DFT results

| formula | space group | system | theory | remark | result |
|---|---|---|---|---|---|
| an isolated pair of neutral P and Ni atoms | - | lowest electronic state found, relative to the separate atoms | scalar-relativistic PBE0 | not checked against measurements | potential energy of interaction with the atoms 0.2 Å apart 8006.3 eV; potential energy of interaction with the atoms 0.25 Å apart 5042.9 eV; potential energy of interaction with the atoms 0.3 Å apart 3292.5 eV; potential energy of interaction with the atoms 0.35 Å apart 2228.2 eV; potential energy of interaction with the atoms 0.4 Å apart 1547.0 eV; potential energy of interaction with the atoms 0.45 Å apart 1103.8 eV |
| isolated Ni⁰–Ru⁰ atom pair | - | lowest electronic state found, relative to the separate atoms | scalar-relativistic ωB97M-V | not checked against measurements | potential energy of interaction with the atoms 0.3 Å apart 7885.7 eV; potential energy of interaction with the atoms 0.35 Å apart 5297.9 eV; potential energy of interaction with the atoms 0.4 Å apart 3670.7 eV; potential energy of interaction with the atoms 0.45 Å apart 2619.0 eV; potential energy of interaction with the atoms 0.5 Å apart 1923.0 eV; potential energy of interaction with the atoms 0.6 Å apart 1022.3 eV |
| Σ77 (8-23)[11-2] symmetric tilt grain boundary in CsCl-type RhAl | - | - | r²SCAN | - | nearest-neighbour Al–Al spacing (minimum) 2.54 Å; nearest-neighbour Al–Rh spacing (minimum) 2.38 Å; nearest-neighbour Rh–Rh spacing (minimum) 2.46 Å |
| gaseous AsMe2I | - | - | PBE0-D3(BJ) | - | dipole moment 2.65 D; orbital energy of the HOMO -6.86 eV; calculated HOMO-LUMO energy gap 5.32 eV; zero-point vibrational energy 196.1 kJ/mol; absolute entropy at 298 K (standard state) 360 J/(mol K); harmonic wavenumber of the strongest infrared band 842 1/cm |
| bare Mo(110) substrate | - | ordered monolayer of the phosphonic acid C6H7O3P (R-PO(OH)2 → RPO3* + H2, R = phenyl) | r2SCAN+rVV10 on rev-vdW-DF2 geometries | not checked against measurements; a small difference, which magnifies errors | incremental reaction energy per added molecule (3.58 → 4.09 nm⁻², negative if exothermic) -3.5 eV; incremental reaction energy per added molecule (4.09 → 4.77 nm⁻², negative if exothermic) -1.7 eV |
| carbon-depositing step CH3C(C)C* → CH3CC* + C* on the (0001) face of ruthenium | - | - | r2SCAN+rVV10//rev-vdW-DF2 | not checked against measurements | reaction energy for separately adsorbed reactants and products -0.40 eV |
| bare Si0.5Ge0.5(100), with buckled dimers (p(2×2)) | - | surface Si atom (bonded to 3 Si and Ge, and to Al of the adsorbate; 1.8 Å below the adsorbate-free surface's top heavy atom) beside reacted AlMe3 (split into C2H6Al (on Ge and Si) and CH3 (on Si)), coverage 0.82 per nm² | r2SCAN ΔSCF on r2SCAN+rVV10 geometries | its lab check passed, but had no case like this; one random arrangement of the alloy; other products may be lower | Si 2p3/2 BE (vs. E_vac of the adsorbate-free surface, one-point calibration to experiment) 104.35 eV; silicon 2p3/2 core-electron binding energy shift (ΔCEBE) from the same level in the substrate 0.14 eV; Si 2p3/2 XPS shift due to initial-state effects, measured from the substrate's own peak 0.08 eV; core-hole screening contribution to the Si 2p3/2 BE shift relative to the substrate signal 0.06 eV |
| isolated Cu adatom at an Si-alloyed B-type step edge on Cu(111) (Si in alternate edge sites) | - | - | r2SCAN+rVV10 | the added element's arrangement is assumed | step-foot site energy referenced to the terrace -0.657 eV |
| Cu-for-W substitution in amorphous WN | - | mean over sites | PBEsol on r2SCAN geometries | not checked against measurements; a learned potential made the glass | substitution energy relative to bulk Cu and bulk W 1.33 eV |
| adsorbate-free Ir(111) | - | surface Ir atom (bonded to 9 Ir, and to Cl and W of the adsorbate; 0.1 Å above the adsorbate-free surface's top heavy atom) beside reacted WOCl4 (split into Cl3OW (on Ir) and Cl (on Ir)), coverage 0.98 per nm² | RPBE ΔSCF on r2SCAN+rVV10 geometries | its lab check passed, but had no case like this; other products may be lower | binding energy Eb of the iridium 4f7/2 level with respect to the Fermi energy after calibration to one experimental line 60.52 eV; iridium 4f7/2 core-electron binding energy shift (ΔCEBE) from the same level in the substrate -0.29 eV |
| free-standing h-BN monolayer with an Mg adatom | - | - | dielectric-dependent range-separated hybrid r2SCAN | - | most stable charge state for EF at midgap 0.00 e; highest stable charge state 1 e; lowest stable charge state 0.00 e |
| tantalum trialuminide | I4/mmm | Ta on the Al site, the 4d Al site, D022 structure | RPBE + defect scattering theory | not checked against measurements; only the initial slope, as a whole at.% may add far less; may not be converged with the cell's size; spin-orbit coupling would change it | direction-averaged residual resistivity per atomic percent in the dilute limit 73.1 μΩ cm per at.% |
| dimerized Si(100) (2×1) carrying 6.8 F atoms/nm² on former Cl sites of an adlayer of one Cl per dimer atom | - | recoil ejection of SiF from the surface, kick along the outward normal to the group SiF as a whole, which has 3 Si-Si bonds to the surface and whose Si lies 1.51 Å below the highest atom, 1.18 nm² cell at 0 K, one trajectory after a recoil of 8.553 eV | r2SCAN molecular dynamics | - | instantaneous restoring force experienced by the SiF moiety at time 101.88 fs 0.58 eV/Å; instantaneous restoring force experienced by the SiF moiety at time 124.66 fs 0.40 eV/Å |
| isolated Ca⁰–Pt⁰ atom pair | - | lowest electronic state found | scalar-relativistic r2SCAN | - | energy of the highest occupied orbital at an internuclear distance of 1.3 Å -3.36 eV; energy of the highest occupied orbital at an internuclear distance of 1.4 Å -3.39 eV; energy of the highest occupied orbital at an internuclear distance of 1.5 Å -3.49 eV; energy of the highest occupied orbital at an internuclear distance of 1.6 Å -3.65 eV; energy of the highest occupied orbital at an internuclear distance of 1.8 Å -4.02 eV; energy of the highest occupied orbital at an internuclear distance of 2 Å -4.34 eV |
| NaCl-type MgO with 2 Be substituted for Mg per 16 formula units | - | one quasi-random cell, (111) film at -1% biaxial strain, space group P1, pseudocubic axes a ≤ b ≤ c | PBEsol on r2SCAN+rVV10 geometries | not checked against measurements | avg. Be Born effective charge (BEC, aa component) 1.95 e; mean beryllium dynamical effective charge along the b axis 1.96 e; mean Z*cc(Be) 2.01 e; avg. Mg Born effective charge (BEC, aa component) 1.96 e; mean magnesium dynamical effective charge along the b axis 1.96 e; mean Z*cc(Mg) 1.96 e |
| non-crystalline InGaZnO4 | - | O atom (bonded to 3 In and 1 Ga at 1.96 to 2.28 Å), defect-free, quenched sample 4 | HSE06 on r2SCAN geometries | such values missed their lab check; a learned potential made the glass; the sign means little, as η is near 1 | ¹⁷O C_Q -1.80 MHz |
| hexagonal lanthanum oxide | P-3m1 | H at an interstitial site neighboring a substitutional N impurity at the O site, charge 0, at a 6-fold site of O, C3v symmetry, local vibrational mode: the 2nd highest of 2, a bend or wag of H across its bond to N, 2-fold degenerate | RPBE at r2SCAN's lattice | - | harmonic vibrational wavenumber 776 1/cm |
| amorphous In-Ga-Zn-O (In:Ga:Zn = 2:1:1) | - | O atom (bonded to 2 In and 2 Zn at 1.98 to 2.31 Å), defect-free, quenched sample 4 | r2SCAN with semicore states | such values missed their lab check; a learned potential made the glass; the sign means little, as η is near 1 | ¹⁷O C_Q -1.34 MHz |
| SiH(SiH3)2-H + H3PO4 (Si-H cleavage in water, Si cluster model) | - | 3 further explicit waters, etchant at 1 mol/L, direct path with no adduct | ωB97M-V/SMD//B3LYP-D4 | this method missed its lab check; the change with temperature is unreliable | ΔG‡ at 80 °C (maximum rise in G from the reactants or any prior minimum) 123.1 kJ/mol; decadic logarithm of the Eyring–Polanyi rate per bond in s⁻¹ at 80 °C with etchant at 1 mol dm⁻³ -5.3; ΔG‡ at 160 °C (maximum rise in G from the reactants or any prior minimum) 137.9 kJ/mol; decadic logarithm of the Eyring–Polanyi rate per bond in s⁻¹ at 160 °C with etchant at 1 mol dm⁻³ -3.7 |
| removal of one sulfur atom from an isolated PtS2 molecule to leave PtS | - | - | CCSD(T)//ωB97X-D3(BJ) | not checked against measurements | 0 K bond dissociation energy 3.46 eV |
| N on O's site in amorphous In-Zn oxide (In:Zn = 1:1) | - | mean over sites | r²SCAN | a learned potential made the glass; not checked against measurements, and a related check on crystals missed | energy of the oxygen vacancy filling reaction with half a molecule of N2 (defect charge 0 unfilled and -1 filled, Fermi level at the conduction band minimum, negative if favoured) 1.04 eV; energy of the oxygen vacancy filling reaction with half a molecule of N2 (defect charge +2 unfilled and -1 filled, Fermi level at the conduction band minimum, negative if favoured) 1.74 eV |
| L10 CdPd | - | - | r2SCAN + SOC | not checked against measurements | ρ₀λ product along a (constant mean free path approximation) 14.8 ×10⁻¹⁶ Ω m²; product of bulk resistivity and electron mean free path for current along c, with constant mean free path 8.54 ×10⁻¹⁶ Ω m²; orientation-averaged ρ₀λ figure of merit in the constant-mean-free-path approximation 11.9 ×10⁻¹⁶ Ω m² |
| gaseous HfF4(PMe3) | - | name: tetrafluoro(trimethylphosphine)hafnium | binary-encounter-Bethe (BEB) theory on Hartree-Fock orbitals with an ωB97M-V threshold | not checked against measurements; Hartree-Fock's electronic state may differ from DFT's | electron-impact total ionization cross section (TICS) at 10 eV 0.00575 Å²; electron-impact total ionization cross section (TICS) at 12 eV 0.301 Å²; electron-impact total ionization cross section (TICS) at 15 eV 0.885 Å²; electron-impact total ionization cross section (TICS) at 20 eV 3.68 Å²; electron-impact total ionization cross section (TICS) at 30 eV 9.47 Å²; electron-impact total ionization cross section (TICS) at 50 eV 15.1 Å² |
| amorphous In-Ga-Zn-O (In:Ga:Zn = 5:1:3) | - | O atom (bonded to 2 In, 1 Ga and 1 Zn; 2.76 Å from the defect) at an O vacancy (charge +2; the missing O was bonded to 2 In and 1 Zn; nearest metals Zn at 2.2 Å, In at 2.3 Å, In at 2.7 Å, Zn at 3.2 Å and In at 3.3 Å) | HSE06 on r2SCAN geometries | such values missed their lab check; a learned potential made the glass | ¹⁷O C_Q -1.77 MHz |